Computed values

Q: What does ωB97X-D3(BJ) give for gaseous TaF5(PMe3) (name: pentafluoro(trimethylphosphine)tantalum)?
A: The maximum bond angle θ(F-Ta-P) is 178 degrees.

Task: estimate the ωB97X-D3(BJ) result for gaseous TaF5(PH3)⁻ (doublet, anion of: pentafluoro(phosphine)tantalum).
Answer: maximum bond angle θ(F-Ta-P) 179 degrees